Simulation summary

Q: What does r²SCAN give for Ti2Sn2N (titanium tin nitride) (P-3m1)?
A: The formation energy is -0.79 eV/atom.